First-principles data

At the optPBE-vdW level, ordered Ta0.5Nb0.5W0.5Mo0.5 [I4/mmm, #139] shows an average DOS within approximately ±0.2 eV of the Fermi level of 0.649 states/eV per atom.
At the HSEsol level, Hf4Cr [I4/m, #87] shows an average DOS within approximately ±0.2 eV of the Fermi level of 0.672 states/eV per atom.
According to r2SCAN meta-GGA, TiNb2Sb [Ama2, #40] has an average DOS within approximately ±0.2 eV of the Fermi level of 1.092 states/eV per atom.
According to MS-B86bl, MgHf4InN2 [P-6m2] (on the lattice of MgTi4InN2) has an average DOS within approximately ±0.2 eV of the Fermi level of 0.369 states/eV per atom.
At the LDA+SOC level, Sr2PdPtGe6 [Amm2] shows an average DOS within approximately ±0.2 eV of the Fermi level of 0.330 states/eV per atom.
At the GGA-PBEsol level, V3W [Fm-3m, #225] shows an average DOS within approximately ±0.2 eV of the Fermi level of 1.355 states/eV per atom, a ⟨vF⟩ of 4.436 10⁵ m/s, an unscreened plasma energy averaged over polarisation directions of 8.030 eV and a ρ × λ (directional average) of 4.131 10⁻¹⁶ Ω m².
At the PBEsol+SOC level, Hf4InGeN2 [P-6m2, #187] shows an average DOS within approximately ±0.2 eV of the Fermi level of 0.383 states/eV per atom.
At the r2SCAN+rVV10 level, ZrTaGa [P4/nmm, #129] shows an average DOS within approximately ±0.2 eV of the Fermi level of 0.745 states/eV per atom.
At the HSE06 hybrid DFT level, Sc3Co2Ga [P4/mmm, #123] (uniaxial strain ∥ [001]: -3.6%) shows an average DOS within approximately ±0.2 eV of the Fermi level of 0.347 states/eV per atom, a DOS spin polarization near EF of 31.11 %, a largest local magnetic moment (spin contribution) of 1.673 Bohr magnetons and a σ_uniaxial (tensile > 0) of -5.027 GPa.
According to SOGGA11, half-Heusler ErPtBi (with the lattice vectors of ErPtSb) has an average DOS within approximately ±0.2 eV of the Fermi level of 2.677 states/eV per atom, a ⟨vF⟩ of 0.673 10⁵ m/s, a DOS spin polarization near EF of -91.92 % and a largest local magnetic moment (spin contribution) of 2.646 Bohr magnetons.
According to HSE06 hybrid DFT, CuAu2AsTe4 [I-42m, #121] has an average DOS within approximately ±0.2 eV of the Fermi level of 0.241 states/eV per atom.
According to WC, CuGaZn [P4/nmm, #129] has an average DOS within approximately ±0.2 eV of the Fermi level of 0.321 states/eV per atom.